Computed values

We ran r2SCAN meta-GGA on gold replacing silver in hexagonal Sr-Ag compound Sr₇Ag₃ [#186] (1-in-12 replacement) and found that its density of states N(E) averaged over approximately E_F ± 0.4 eV is 0.830 states/eV per atom.

When neutral interstitial selenium in monoclinic Cd₃Zn₃TeS₃Se₂ [#8] (36-atom supercell) is calculated with GW (G0W0 from r2SCAN), the theoretical largest energy gap near the Fermi level is 1.736 eV and the theoretical HOMO-LUMO energy gap ΔE_HL is 1.736 eV.

We ran PET-OMat-S (machine-learned potential) on a (100) slab of tetragonal Eu-Ga-Al compound EuGa₂Al₂ [#139] (4.2 Å thick) and found that its surface formation energy is 0.8 J m⁻².

We ran DFT (PBEsol) on a neutral fluorine interstitial defect in orthorhombic In₂AlN₂As [#44] (vs. pure elements, 30 atoms/cell) and found that its E_f is -2.5 eV.

When nickel replacing platinum (site 4 of 7) in tetragonal Pt-Cu compound Pt₇Cu₅ [#99] (7.14% Ni-doped) is calculated with r2SCAN-L, the density of states N(E) averaged over approximately E_F ± 0.4 eV is 0.980 states/eV per atom, the DOS spin polarization near E_F is -9.86 %, the total magnetization of the cell is 2.202 μB and the maximum atom-resolved spin moment is 0.784 μB.

When ruthenium replacing cobalt (next to 6 Co, 2 Pd and 4 Pt) in tetragonal Co-Pt-Pd compound Co₅Pt₂Pd [#139] (1-in-20 replacement) is calculated with r2SCAN meta-GGA, the avg. dopant–NN distance (12 neighbors) is 2.657 angstrom.

We ran r2SCAN+rVV10 on arsenic replacing germanium (site 2 of 13) in triclinic Ge₁₃SiC₂ [#1] (1-in-26 replacement) and found that its substitution energy is 0.2 eV.

We ran WC on orthorhombic Cu₂NiGeS₄ [#42] (remark: doubtful) and found that its maximum atom-resolved spin moment is 0.176 μB.

When a (10-10) surface slab of Co-Au-Sn compound CoAuSn₄ (~8 Å thick ({211} of the parent cubic lattice), outermost Sn replaced by Sb) is calculated with DFT-LDA (remark: doubtful: a label or description may not fit the structure that was computed), the WF is 4.5 eV.

We ran DFT (PBEsol) on a neutral vacant rubidium site in tetragonal RbMnCl₂Br [#140] (40-atom supercell) (remark: doubtful) and found that its total magnetization of the cell is 0.276 μB and its maximum atom-resolved spin moment is 4.207 μB.

When lead replacing vanadium in corundum-type divanadium trioxide [#167] (1-in-16 replacement) is calculated with r2SCAN+rVV10, the substitution energy is 4.7 eV.

When a (100) slab of tetragonal MgB₂S₄ [#87] (13.5 Å thick) is calculated with r2SCAN meta-GGA, the theoretical band gap is 2.5 eV.

When CoNi2Cu [R-3m] is calculated with PBEsol+DMFT, the largest screened d-shell local moment in the paramagnetic phase is 1.011 μB, the instantaneous d-shell moment (maximum over sites) is 1.672 μB and the m*/m_band is 2.370.

We ran r2SCAN+SOC on rhombohedral Pb₃SnS₃Se [#160] (remark: doubtful: it includes the strain energy of another functional's geometry) and found that its formation energy is -0.5 eV per atom.

We ran vdW-DF2 on trigonal Hf₂TiS₄Se₂ [#164] and found that its elastic stiffness c33 is 31.28 GPa, its elastic stiffness c44 is 6.70 GPa and its ν_H is 0.251.

We ran PET-OMAD-S (machine-learned potential) on a neutral gold-on-iridium antisite defect in orthorhombic La-Ir-Au-Al compound LaIrAuAl₅ [#44] (vs. pure elements, 32 atoms/cell) and found that its E_f is 1.0 eV.

When antimony replacing zinc in B4 zinc monoxide (1-in-18 replacement) is calculated with r2SCAN meta-GGA, the unit-cell parameter a is 3.245 angstrom, the c lattice constant is 5.351 angstrom, the avg. dopant–NN distance (4 neighbors) is 2.172 angstrom and the relative change in mean atomic volume is 3.313 %.

When a (10-10) slab of hexagonal V-W compound V₂W [#194] (12.7 Å thick) is calculated with r2SCAN+SOC, the density of states N(E) averaged over approximately E_F ± 0.2 eV is 0.860 states/eV per atom.

When a nanosheet of triclinic Si₂Te₂I [#2] (1L nanosheet) is calculated with DFT-LDA, the electron affinity is 3.7 eV.

When the (100) surface of IrAsTe [Pmn21] (13.8 Å film) is calculated with PET-OMat-S+D3(BJ) (machine-learned potential), the surface formation energy is 1.7 J m⁻².

When bromine replacing selenium (site 2 of 2) in monoclinic Mo₄SSe₂Te₅ [#8] (1-in-4 replacement) is calculated with HSE06 hybrid DFT, the theoretical largest energy gap near the Fermi level is 0.803 eV and the theoretical HOMO-LUMO energy gap ΔE_HL is 0.000 eV.

We ran r2SCAN+D3(BJ) on a neutral arsenic-on-aluminum antisite defect (next to 3 As and 1 P) in rhombohedral Al₃B₂P₃As₂ [#160] (70-atom supercell) and found that its theoretical largest energy gap near the Fermi level is 0.487 eV and its theoretical HOMO-LUMO energy gap ΔE_HL is 0.400 eV.

We ran rev-vdW-DF2 on a neutral vacant phosphorus site in monoclinic Y₄AsP₂ [#11] (28-atom supercell) and found that its density of states N(E) averaged over approximately E_F ± 0.4 eV is 0.676 states/eV per atom.

When Ba2Bi2O2Te3 [C2/m] is calculated with PBEsol+D3(BJ) (remark: doubtful: it includes the strain energy of another functional's geometry), the formation energy is -1.4 eV per atom.

We ran r2SCAN+D3(BJ) on phosphorus replacing selenium (site 2 of 2) in orthorhombic magnesium zinc selenide (MgZnSe₂) [#26] (1-in-16 replacement) and found that its total magnetization of the cell is 1 μB and its maximum atom-resolved spin moment is 0.385 μB.

When the (010) surface of Ti2VSi3 [Amm2] (3.7 Å film) is calculated with HISS, the WF is 4.4 eV.

We ran HSE06 hybrid DFT on a neutral Sb-on-As antisite in Al6P3AsSb2 [P3m1] (48-atom cell) and found that its theoretical largest energy gap near the Fermi level is 0.780 eV and its theoretical HOMO-LUMO energy gap ΔE_HL is 0.780 eV.

We ran DFT (PBEsol) on a (001) slab of monoclinic Hf-Ta compound Hf₂Ta₃ [#12] (5.8 Å thick) and found that its density of states N(E) averaged over approximately E_F ± 0.2 eV is 1.245 states/eV per atom.

When tin replacing silicon (site 2 of 2) in triclinic Pt₁₀GeSi₄ [#2] (1-in-8 replacement) is calculated with r2SCAN+SOC, the density of states N(E) averaged over approximately E_F ± 0.4 eV is 0.222 states/eV per atom.

When the (11-20) surface of Nb3MoAl2C2 [P3m1] (6.1 Å film) is calculated with r2SCAN+SOC (remark: doubtful: it includes the strain energy of another functional's geometry), the surface formation energy is 2.7 J m⁻².

When NbMo4PtAl2 [Pm] is calculated with r2SCAN meta-GGA, the average volume per atom is 16 Å^3/atom.

We ran LAK on a nanosheet of rhombohedral PbAt₂ [#166] (2-layer stack) and found that its E_vac − E_VBM is 5.9 eV.